First-principles data

compound, symmetry, theory, highest polar longitudinal frequency [cm-1]
AgScO₂, "P6₃/mmc, #194", r2SCAN meta-GGA, 689